Relaxed structures from a DFT study of vanadium (V, which isn't a vacancy) on Si's site next to a vacancy of Si in SiC (P63mc)

They can include metastable forms and reference structures, such as a clean host or a free molecule. Learned potentials proposed many of the starting structures, and made any amorphous part.

A periodic cell (C80Si78V, net moment 1 μB), relaxed in HSE06:
159
Lattice="-6.1558 10.6622 0 7.6948 -2.6655 -10.0772 -12.3116 -5.3311 0" pbc="T T T"
Si -3.095 -5.334 -10.074
Si 1.525 -2.657 -10.069
Si 4.612 -2.669 -10.072
Si -1.545 -2.636 -10.071
Si -3.076 0.002 -10.075
Si 0.001 0.006 -10.076
Si 6.148 -0.002 -10.076
Si -4.593 2.646 -10.071
Si -7.705 2.654 -10.074
Si -1.531 2.663 -10.075
Si -3.074 5.314 -10.069
Si 0 5.329 -10.075
C -6.159 -5.331 -8.187
C -3.083 -5.332 -8.192
C -7.695 -2.665 -8.192
C -4.616 -2.665 -8.191
C -1.537 -2.66 -8.188
C 4.617 -2.665 -8.185
C 1.543 -2.65 -8.177
C -9.235 -0.001 -8.189
C -6.155 0.001 -8.192
C -3.075 0.002 -8.187
C 0.001 0.002 -8.186
C 3.078 0.001 -8.189
C -10.773 2.666 -8.188
C -7.698 2.662 -8.192
C -4.61 2.665 -8.188
C -1.536 2.665 -8.185
C 1.538 2.666 -8.19
C -6.158 5.33 -8.18
C -3.061 5.326 -8.177
C 0.003 5.33 -8.186
Si -4.62 -6.22 -7.557
Si -6.156 -3.554 -7.562
Si -3.074 -3.554 -7.565
Si 0.008 -3.548 -7.564
Si -7.695 -0.888 -7.564
Si -4.614 -0.887 -7.563
Si -1.537 -0.885 -7.552
Si 4.615 -0.888 -7.556
Si -9.235 1.775 -7.558
Si -6.154 1.781 -7.566
Si -3.074 1.777 -7.553
Si 0.001 1.777 -7.555
Si 3.076 1.777 -7.564
Si -7.699 4.44 -7.566
Si -4.607 4.446 -7.564
Si 1.54 4.442 -7.557
Si -3.078 7.108 -7.557
Si 0 7.107 -7.556
Si 1.54 -0.882 -7.549
Si -1.532 4.44 -7.548
C -7.695 -6.218 -5.661
C -9.24 -3.556 -5.673
C -6.156 -3.552 -5.667
C -3.07 -3.557 -5.677
C -10.771 -0.888 -5.662
C -7.696 -0.887 -5.67
C -4.614 -0.887 -5.671
C -1.539 -0.887 -5.659
C 1.538 -0.885 -5.657
C -12.311 1.777 -5.661
C -9.234 1.778 -5.665
C -6.155 1.785 -5.677
C -3.077 1.776 -5.66
C -0.001 1.777 -5.661
C -10.773 4.443 -5.664
C -7.697 4.441 -5.667
C -4.614 4.442 -5.664
C -1.534 4.441 -5.655
C -6.155 7.11 -5.665
C -3.077 7.109 -5.661
Si -7.691 -2.66 -5.055
Si -4.618 -2.661 -5.058
Si -6.155 -0.005 -5.062
Si -6.154 -5.329 -5.042
Si -1.537 -2.666 -5.039
Si -12.31 0 -5.036
Si -9.233 0.002 -5.043
Si -3.078 0 -5.036
Si 0 0.001 -5.035
Si 3.077 0.001 -5.039
Si -10.772 2.667 -5.04
Si -7.694 2.665 -5.041
Si -4.617 2.665 -5.04
Si -1.539 2.665 -5.035
Si 1.537 2.666 -5.04
Si -9.233 5.332 -5.041
Si -6.156 5.33 -5.045
Si -3.077 5.331 -5.04
Si -4.617 7.997 -5.04
Si -1.539 7.997 -5.039
C -7.876 -2.762 -3.212
C -4.443 -2.757 -3.221
C -9.241 0.008 -3.154
C -6.155 0.185 -3.224
C -10.773 2.667 -3.151
C -7.7 2.67 -3.151
C -12.307 5.327 -3.153
C -9.229 5.324 -3.151
C -6.156 5.329 -3.153
C -4.615 7.992 -3.151
C -9.241 -5.345 -3.149
C -10.794 -2.664 -3.15
C -12.314 0.002 -3.147
C -3.072 0.002 -3.147
C 0.001 0.001 -3.146
C -13.849 2.665 -3.149
C -4.613 2.672 -3.149
C -1.545 2.666 -3.147
C -3.077 5.333 -3.15
C -7.679 7.998 -3.149
Si -7.687 -4.468 -2.525
Si -10.773 -4.441 -2.52
Si -12.324 -1.775 -2.517
Si -9.26 -1.755 -2.526
Si -3.065 -1.765 -2.508
Si -13.852 0.889 -2.519
Si -10.778 0.894 -2.518
Si -7.709 0.887 -2.51
Si -4.602 0.886 -2.509
Si -1.537 0.89 -2.516
Si -15.392 3.545 -2.519
Si -12.31 3.551 -2.518
Si -9.234 3.553 -2.518
Si -6.157 3.552 -2.521
Si -3.079 3.558 -2.518
Si -10.777 6.21 -2.509
Si -7.694 6.22 -2.521
Si -4.619 6.216 -2.521
Si -6.148 8.885 -2.518
C -10.773 -4.442 -0.626
C -12.324 -1.777 -0.623
C -9.293 -1.724 -0.641
C -13.854 0.887 -0.625
C -10.78 0.899 -0.623
C -7.7 0.898 -0.622
C -4.621 0.884 -0.62
C -1.543 0.887 -0.621
C -15.394 3.545 -0.624
C -12.306 3.543 -0.624
C -9.233 3.554 -0.623
C -6.157 3.555 -0.625
C -3.083 3.552 -0.624
C -13.834 6.144 -0.64
C -10.765 6.209 -0.621
C -7.693 6.219 -0.625
C -4.619 6.217 -0.626
C -9.236 8.883 -0.619
C -6.156 8.885 -0.623
C -6.17 -1.789 -0.437
V -7.682 -2.658 -0.098
Si -12.315 0.001 -0.001
Si -0.004 -0.002 0
Si -13.851 2.663 -0.002
Si -4.621 2.663 0
Si -6.156 5.331 -0.002
Si -3.081 5.33 -0.003
Si -4.621 7.991 0

A periodic cell (C80Si78V, charge -2, net moment 1 μB), relaxed in HSE06:
159
Lattice="-6.1558 10.6622 0 7.6948 -2.6655 -10.0772 -12.3116 -5.3311 0" pbc="T T T"
Si -4.621 -2.666 -10.074
Si 1.532 -2.648 -10.069
Si 6.148 -0.001 -10.072
Si 4.615 2.664 -10.073
Si 3.079 5.324 -10.076
C -6.16 -5.329 -8.183
C -3.085 -5.333 -8.196
C -7.695 -2.667 -8.187
C -4.618 -2.667 -8.188
C -1.539 -2.66 -8.192
C 4.619 -2.666 -8.188
C 1.543 -2.647 -8.175
C -9.232 -0.005 -8.186
C -6.155 -0.004 -8.188
C -3.076 0 -8.188
C 0.001 0.002 -8.188
C 3.077 0.001 -8.189
C -10.772 2.664 -8.19
C -7.698 2.659 -8.197
C -4.61 2.662 -8.195
C -1.535 2.664 -8.189
C 1.539 2.664 -8.191
C -6.168 5.325 -8.218
C -3.059 5.324 -8.181
C 0.005 5.328 -8.187
Si -4.618 -6.218 -7.555
Si -3.075 -3.556 -7.556
Si 0.004 -3.564 -7.581
Si -1.539 -0.89 -7.553
Si 4.615 -0.888 -7.553
Si -9.232 1.774 -7.558
Si -6.153 1.779 -7.566
Si -3.077 1.777 -7.556
Si 0 1.776 -7.555
Si -7.691 4.445 -7.578
Si -1.534 4.439 -7.552
Si 1.541 4.439 -7.554
Si -4.621 4.452 -7.586
Si -3.078 7.105 -7.562
Si 0 7.106 -7.558
Si -6.157 -3.549 -7.533
Si -7.693 -0.896 -7.543
Si -4.614 -0.893 -7.548
Si 1.539 -0.883 -7.546
Si 3.078 1.776 -7.547
C -7.695 -6.219 -5.661
C -9.236 -3.554 -5.669
C -3.074 -3.557 -5.681
C -10.772 -0.891 -5.661
C -7.696 -0.895 -5.655
C -4.613 -0.892 -5.665
C -1.539 -0.889 -5.66
C 1.538 -0.887 -5.656
C -12.311 1.776 -5.662
C -9.235 1.776 -5.666
C -6.156 1.78 -5.68
C -3.077 1.775 -5.662
C -0.003 1.775 -5.662
C -10.774 4.443 -5.664
C -7.698 4.438 -5.672
C -4.616 4.441 -5.675
C -1.534 4.439 -5.657
C -6.154 7.105 -5.674
C -3.075 7.107 -5.664
C -6.158 -3.547 -5.647
Si -6.159 5.328 -5.051
Si -9.235 -5.324 -5.03
Si -6.154 -5.318 -5.031
Si -10.77 -2.672 -5.032
Si -4.619 -2.662 -4.97
Si -1.543 -2.673 -5.036
Si -12.308 -0.002 -5.035
Si -9.227 -0.003 -5.035
Si -6.153 -0.015 -5.04
Si -3.083 -0.006 -5.032
Si -0.002 -0.002 -5.034
Si -13.85 2.669 -5.038
Si -10.771 2.669 -5.039
Si -7.693 2.663 -5.042
Si -4.62 2.663 -5.043
Si -1.542 2.661 -5.034
Si -9.233 5.338 -5.037
Si -3.08 5.329 -5.045
Si -4.62 7.993 -5.042
Si -7.689 -2.663 -4.945
C -4.515 -2.698 -3.173
C -9.247 0.002 -3.154
C -6.152 0.185 -3.215
C -10.776 2.666 -3.151
C -7.704 2.663 -3.151
C -4.612 2.673 -3.151
C -12.309 5.336 -3.152
C -6.157 5.323 -3.156
C -3.077 5.333 -3.152
C -4.61 7.984 -3.151
C -9.243 -5.36 -3.145
C -10.816 -2.66 -3.147
C -7.82 -2.718 -3.137
C -12.317 0.001 -3.147
C -3.067 -0.002 -3.148
C 0.002 -0.001 -3.146
C -13.846 2.665 -3.149
C -1.553 2.665 -3.146
C -9.233 5.318 -3.149
C -7.664 8.001 -3.148
Si -7.696 -4.412 -2.551
Si -10.768 -4.44 -2.528
Si -12.329 -1.78 -2.519
Si -9.232 -1.793 -2.55
Si -3.108 -1.802 -2.537
Si -13.851 0.892 -2.52
Si -10.774 0.889 -2.52
Si -7.704 0.869 -2.518
Si -4.606 0.873 -2.518
Si -1.542 0.882 -2.52
Si -15.391 3.546 -2.522
Si -6.161 3.545 -2.527
Si -12.308 3.57 -2.523
Si -9.235 3.559 -2.526
Si -3.084 3.556 -2.521
Si -7.701 6.222 -2.532
Si -4.622 6.213 -2.525
Si -10.777 6.284 -2.54
Si -6.147 8.879 -2.524
C -10.77 -4.441 -0.628
C -12.33 -1.777 -0.622
C -9.313 -1.712 -0.649
C -13.855 0.887 -0.625
C -10.785 0.902 -0.624
C -7.702 0.897 -0.623
C -4.614 0.89 -0.623
C -1.539 0.888 -0.622
C -15.393 3.541 -0.624
C -12.304 3.541 -0.625
C -9.233 3.553 -0.625
C -6.157 3.552 -0.626
C -3.083 3.555 -0.623
C -13.829 6.127 -0.648
C -10.762 6.211 -0.628
C -7.69 6.218 -0.628
C -4.619 6.214 -0.626
C -9.221 8.882 -0.626
C -6.148 8.884 -0.624
C -6.142 -1.767 -0.394
V -7.659 -2.64 -0.215
Si -10.784 -2.662 -0.002
Si -9.245 0.023 0
Si -3.079 -0.011 -0.004
Si 0.003 0 -0.004
Si -13.849 2.664 0.001
Si -10.772 2.667 0
Si -7.697 2.668 -0.003
Si -4.619 2.663 -0.001
Si -15.388 5.324 -0.005
Si -12.288 5.317 -0.008
Si -9.232 5.332 -0.008
Si -6.158 5.329 -0.003
Si -10.756 7.981 -0.009
Si -7.693 7.996 -0.006

A periodic cell (C80Si78V, charge -3), relaxed in HSE06:
159
Lattice="-6.1558 10.6622 0 7.6948 -2.6655 -10.0772 -12.3116 -5.3311 0" pbc="T T T"
Si -7.695 -2.664 -10.071
Si -4.619 -2.662 -10.072
Si -6.153 0 -10.072
Si -3.077 0.002 -10.076
Si 6.147 0.003 -10.074
Si 3.078 5.325 -10.074
C -6.16 -5.326 -8.184
C -3.085 -5.33 -8.199
C -7.694 -2.662 -8.184
C -4.619 -2.663 -8.186
C -1.539 -2.656 -8.197
C 4.618 -2.663 -8.193
C 1.542 -2.645 -8.186
C -9.23 -0.003 -8.184
C -6.155 0 -8.186
C -3.078 0.002 -8.185
C 0 0.006 -8.189
C 3.077 0.006 -8.19
C -10.772 2.667 -8.192
C -7.699 2.662 -8.199
C -4.609 2.664 -8.197
C -1.535 2.666 -8.189
C 1.539 2.667 -8.191
C -6.168 5.325 -8.23
C -3.059 5.326 -8.185
C 0.006 5.331 -8.189
Si -4.617 -6.215 -7.556
Si -3.073 -3.552 -7.556
Si 0.005 -3.565 -7.591
Si -1.539 -0.887 -7.553
Si 1.538 -0.883 -7.552
Si 4.614 -0.885 -7.555
Si -9.23 1.777 -7.556
Si -6.153 1.783 -7.556
Si -3.079 1.779 -7.553
Si 0.001 1.778 -7.555
Si -7.687 4.448 -7.581
Si -1.536 4.442 -7.553
Si 1.542 4.443 -7.553
Si -4.625 4.455 -7.591
Si -3.081 7.109 -7.569
Si -0.001 7.11 -7.561
Si -6.157 -3.545 -7.528
Si -7.688 -0.89 -7.527
Si -4.618 -0.888 -7.532
Si 3.08 1.78 -7.544
C -7.696 -6.217 -5.662
C -9.234 -3.551 -5.665
C -3.074 -3.555 -5.685
C -10.772 -0.887 -5.661
C -4.619 -0.888 -5.654
C -1.54 -0.886 -5.661
C 1.537 -0.885 -5.659
C -12.311 1.778 -5.664
C -9.234 1.778 -5.666
C -6.156 1.784 -5.685
C -3.079 1.779 -5.662
C -0.003 1.779 -5.662
C -10.773 4.444 -5.666
C -7.699 4.441 -5.676
C -4.615 4.446 -5.679
C -1.534 4.442 -5.658
C -6.155 7.108 -5.68
C -3.075 7.111 -5.668
C -6.158 -3.547 -5.643
C -7.691 -0.891 -5.643
Si -6.159 5.33 -5.054
Si -9.236 -5.323 -5.03
Si -6.153 -5.316 -5.03
Si -10.769 -2.668 -5.03
Si -4.619 -2.659 -4.957
Si -1.544 -2.671 -5.038
Si -12.307 0 -5.035
Si -9.22 -0.002 -5.029
Si -6.152 -0.002 -4.957
Si -3.091 -0.006 -5.025
Si -0.005 0 -5.035
Si -13.85 2.671 -5.039
Si -10.767 2.67 -5.038
Si -7.686 2.665 -5.035
Si -4.627 2.666 -5.037
Si -1.545 2.663 -5.034
Si -9.23 5.341 -5.036
Si -3.081 5.332 -5.046
Si -4.621 7.995 -5.046
Si -7.682 -2.656 -4.929
C -4.504 -2.726 -3.172
C -9.238 0.007 -3.153
C -6.155 0.13 -3.172
C -10.775 2.665 -3.151
C -12.308 5.328 -3.153
C -6.158 5.328 -3.158
C -3.073 5.342 -3.152
C -4.612 7.984 -3.154
C -9.249 -5.369 -3.147
C -10.816 -2.657 -3.147
C -7.831 -2.742 -3.122
C -12.315 0.004 -3.146
C -3.078 0.002 -3.147
C -0.002 0.002 -3.147
C -13.845 2.666 -3.149
C -7.715 2.676 -3.149
C -4.601 2.69 -3.149
C -1.554 2.669 -3.146
C -9.233 5.312 -3.149
C -7.665 8.005 -3.149
Si -7.699 -4.428 -2.55
Si -9.226 -1.786 -2.55
Si -10.769 -4.438 -2.53
Si -12.329 -1.778 -2.52
Si -3.123 -1.802 -2.543
Si -13.849 0.895 -2.521
Si -10.763 0.889 -2.522
Si -7.647 0.864 -2.544
Si -4.664 0.864 -2.543
Si -1.555 0.883 -2.524
Si -15.394 3.542 -2.523
Si -6.162 3.543 -2.535
Si -12.306 3.567 -2.524
Si -9.229 3.559 -2.529
Si -3.088 3.562 -2.524
Si -7.704 6.224 -2.536
Si -4.623 6.213 -2.527
Si -10.769 6.277 -2.545
Si -6.15 8.881 -2.527
C -9.316 -1.704 -0.65
C -13.829 6.115 -0.65
C -10.769 -4.438 -0.63
C -12.33 -1.774 -0.622
C -13.854 0.89 -0.624
C -10.784 0.905 -0.624
C -7.701 0.906 -0.629
C -4.613 0.901 -0.628
C -1.54 0.892 -0.623
C -15.395 3.539 -0.624
C -12.304 3.539 -0.625
C -9.235 3.556 -0.624
C -6.158 3.557 -0.629
C -3.082 3.561 -0.623
C -10.761 6.208 -0.63
C -7.691 6.221 -0.629
C -4.619 6.216 -0.626
C -9.221 8.885 -0.628
C -6.148 8.886 -0.624
C -6.139 -1.767 -0.394
V -7.655 -2.641 -0.254
Si -10.78 -2.657 -0.004
Si -9.237 0.031 -0.008
Si -6.163 0.024 -0.017
Si -3.087 -0.003 -0.014
Si 0.002 0.004 -0.006
Si -7.697 2.668 -0.008
Si -4.62 2.664 -0.007
Si -15.387 5.323 -0.005
Si -12.287 5.316 -0.008
Si -9.233 5.332 -0.009
Si -6.159 5.329 -0.005
Si -10.755 7.981 -0.018
Si -7.695 8 -0.009

A periodic cell (C80Si78V, charge -2, net moment 1 μB), relaxed in HSE06:
159
Lattice="-6.1558 10.6622 0 7.6948 -2.6655 -10.0772 -12.3116 -5.3311 0" pbc="T T T"
Si -6.156 -0.003 -10.076
Si 4.616 2.666 -10.075
Si -3.064 5.316 -10.071
Si 3.077 5.323 -10.074
C -6.159 -5.329 -8.187
C -3.084 -5.332 -8.197
C -7.696 -2.663 -8.188
C -4.619 -2.664 -8.189
C -1.538 -2.659 -8.196
C 4.618 -2.664 -8.19
C 1.543 -2.647 -8.183
C -9.231 -0.005 -8.186
C -6.156 0 -8.19
C -3.076 0.002 -8.189
C 0.001 0.004 -8.191
C 3.077 0.004 -8.191
C -10.772 2.665 -8.191
C -7.699 2.66 -8.198
C -4.61 2.662 -8.194
C -1.535 2.665 -8.189
C 1.538 2.667 -8.192
C -6.166 5.323 -8.219
C -3.057 5.324 -8.176
C 0.004 5.33 -8.188
Si -4.618 -6.218 -7.559
Si -3.074 -3.553 -7.567
Si 0.007 -3.563 -7.587
Si -1.537 -0.888 -7.557
Si 1.539 -0.884 -7.552
Si 4.613 -0.886 -7.557
Si -9.231 1.774 -7.557
Si -6.155 1.781 -7.557
Si -3.077 1.778 -7.554
Si 0.002 1.777 -7.556
Si -7.69 4.444 -7.579
Si 1.543 4.441 -7.553
Si -4.622 4.451 -7.582
Si -3.08 7.109 -7.564
Si 0 7.109 -7.559
Si -6.161 -3.55 -7.545
Si -7.689 -0.892 -7.534
Si -4.618 -0.884 -7.55
Si 3.078 1.778 -7.549
Si -1.532 4.44 -7.548
C -7.696 -6.219 -5.663
C -9.234 -3.554 -5.671
C -6.162 -3.552 -5.656
C -3.074 -3.556 -5.681
C -10.77 -0.889 -5.662
C -4.616 -0.883 -5.666
C -1.539 -0.887 -5.664
C 1.536 -0.886 -5.66
C -12.311 1.776 -5.664
C -9.233 1.775 -5.666
C -6.155 1.782 -5.683
C -3.078 1.778 -5.662
C -0.002 1.778 -5.663
C -10.773 4.441 -5.667
C -7.699 4.44 -5.674
C -4.616 4.445 -5.675
C -1.533 4.441 -5.656
C -6.157 7.107 -5.677
C -3.077 7.109 -5.666
C -7.688 -0.894 -5.648
Si -6.159 5.329 -5.053
Si -9.237 -5.325 -5.033
Si -6.154 -5.325 -5.037
Si -10.767 -2.67 -5.033
Si -4.627 -2.655 -5.042
Si -1.541 -2.667 -5.045
Si -12.305 -0.002 -5.035
Si -9.219 -0.005 -5.031
Si -6.152 -0.004 -4.972
Si -3.085 -0.002 -5.033
Si -0.002 0.001 -5.037
Si -10.768 2.665 -5.04
Si -7.687 2.662 -5.038
Si -4.625 2.665 -5.037
Si -1.541 2.663 -5.034
Si -9.233 5.333 -5.043
Si -3.08 5.331 -5.044
Si -4.621 7.995 -5.046
Si -1.539 7.999 -5.04
Si -7.689 -2.662 -4.946
C -4.453 -2.754 -3.216
C -9.228 -0.001 -3.153
C -6.132 0.103 -3.175
C -13.849 2.662 -3.15
C -10.773 2.662 -3.152
C -7.707 2.67 -3.15
C -12.314 5.32 -3.155
C -9.237 5.325 -3.152
C -6.161 5.329 -3.158
C -3.073 5.34 -3.152
C -7.682 8.001 -3.152
C -4.621 7.982 -3.154
C -9.25 -5.372 -3.148
C -10.802 -2.661 -3.148
C -7.802 -2.748 -3.138
C -12.31 0.002 -3.147
C -3.073 0.011 -3.149
C -0.002 0.001 -3.148
C -4.601 2.689 -3.149
C -1.547 2.67 -3.147
Si -7.706 -4.433 -2.551
Si -9.208 -1.794 -2.553
Si -10.767 -4.441 -2.529
Si -12.319 -1.779 -2.521
Si -3.083 -1.759 -2.519
Si -13.847 0.891 -2.521
Si -10.757 0.883 -2.523
Si -7.642 0.851 -2.541
Si -4.653 0.874 -2.538
Si -1.545 0.892 -2.522
Si -15.398 3.539 -2.523
Si -6.159 3.544 -2.532
Si -12.31 3.553 -2.522
Si -9.229 3.55 -2.527
Si -3.083 3.562 -2.523
Si -10.791 6.222 -2.52
Si -7.701 6.221 -2.529
Si -4.623 6.212 -2.526
Si -6.151 8.884 -2.524
C -13.832 6.118 -0.65
C -10.77 -4.442 -0.63
C -12.325 -1.776 -0.624
C -9.302 -1.713 -0.649
C -13.852 0.887 -0.626
C -10.779 0.901 -0.625
C -7.696 0.901 -0.63
C -4.613 0.9 -0.628
C -1.539 0.89 -0.624
C -15.397 3.537 -0.626
C -12.304 3.538 -0.626
C -9.234 3.555 -0.626
C -6.157 3.557 -0.629
C -3.08 3.559 -0.624
C -10.767 6.21 -0.625
C -7.693 6.221 -0.628
C -4.62 6.215 -0.627
C -9.228 8.887 -0.624
C -6.152 8.885 -0.625
C -6.139 -1.771 -0.396
V -7.654 -2.648 -0.217
Si -10.778 -2.661 -0.006
Si -12.312 0.002 -0.001
Si -9.234 0.027 -0.009
Si -6.16 0.021 -0.01
Si -3.087 0.004 -0.006
Si 0.001 0.002 -0.005
Si -10.77 2.665 -0.001
Si -7.694 2.666 -0.009
Si -4.618 2.665 -0.006
Si -1.546 2.668 0
Si -15.391 5.319 -0.004
Si -12.295 5.31 -0.001
Si -9.23 5.328 -0.004
Si -6.157 5.328 -0.004
Si -7.694 7.998 -0.004
